Simulation summary

compound, case, method, remark, chain-axis polar displacement of the metal ions [angstrom]
an NbOI2-type monolayer of NbOI2, "at +1% biaxial strain, relaxed from a polar start", r²SCAN, the same calculation in r2SCAN+rVV10 missed its lab check, 0.170